Computed values

When a neutral native cobalt interstitial in cobalt(II,III) sulfide (Co$_{3}$S$_{4}$) in #141 (28-atom host supercell) is calculated with DFT-PBEsol, the near-Fermi-level density of states (DOS, window half-width ≈ 0.4 eV) is 0.570 states/eV per atom. We ran DFT (LDA) on a neutral Li vacancy in InLiO in Cmmm (under -0.8% of biaxial strain in the (110) plane (on the ordered crystal's own axes), 24-atom cell) and found that its near-Fermi-level density of states (DOS, window half-width ≈ 0.4 eV) is 0.194 states/eV per atom. When rock-salt tantalum(IV) carbide is calculated with LAK, the near-Fermi-level density of states (DOS, window half-width ≈ 0.4 eV) is 0.285 states/eV per atom. We ran DFT (LDA) on a nickel-on-silicon substitution in 3R-calcium disilicide ((0001)-oriented, in-plane biaxial strain of -1.2%, 1 of 32 sites doped) and found that its near-Fermi-level density of states (DOS, window half-width ≈ 0.4 eV) is 0.278 states/eV per atom. When epsilon-zirconium(II) hydride is calculated with DFT-PBEsol, the near-Fermi-level density of states (DOS, window half-width ≈ 0.4 eV) is 0.219 states/eV per atom. When an indium-on-silicon substitution (site 2 of 2) in SnSi$_{2}$Ge$_{3}$ in #156 (site fraction 1/8) is calculated with vdW-DF2, the near-Fermi-level density of states (DOS, window half-width ≈ 0.4 eV) is 0.140 states/eV per atom. We ran DFT (LDA) on Ti$_{3}$Se$_{4}$Te$_{2}$ in #164 and found that its near-Fermi-level density of states (DOS, window half-width ≈ 0.4 eV) is 0.416 states/eV per atom. We ran LAK on an oxygen-on-nitrogen substitution (next to 3 Mo and 3 W) in ordered W$_{0.25}$Mo$_{0.75}$N in #187 (x_O = 25%) and found that its near-Fermi-level density of states (DOS, window half-width ≈ 0.4 eV) is 0.424 states/eV per atom.